Calculated properties

Q: What does HSE12 give for cubic titanium aluminide in Fd-3m, No. 227?
A: The density of states N(E) averaged over approximately EF ± 0.2 eV is 0.487 states/eV per atom, the spin polarisation near the Fermi level is -44.80 % and the largest local magnetic moment (spin contribution) is 1.567 Bohr magnetons.

Task: estimate the DFT-PBEsol result for AlN in F-43m (+2.25% shear strain between [110] and [001]).
Answer: E_strain 2.974 meV per atom and shearing stress 4.033 GPa

Q: What does DFT-r2SCAN give for tetragonal Ba2MnZn2As2O2 in I4/mmm, No. 139 (ε_biax = -0.5% in the (001) plane)?
A: The cell length a is 4.201 Å, the c-axis lattice parameter is 19.58 Å, the ρ_calc is 6.170 g/cm^3, the mean NN distance is 2.452 Å, the minimum distance from Mn to its nearest neighbors is 2.101 Å and the longest Mn–X distance (X = first-shell neighbor) is 2.101 Å.
When unstrained Ba2MnZn2As2O2 (Sr2Mn2As2O2 type, I4/mmm) is measured, a = 4.243, c = 19.509 Å (neutron diffraction).

Task: estimate the DFT-PBEsol result for orthorhombic CaRhAg in Imma, No. 74.
Answer: longitudinal sound speed in the polycrystalline material 4.633 km/s, S-wave velocity of the polycrystalline material 2.390 km/s and θD^el 299.3 K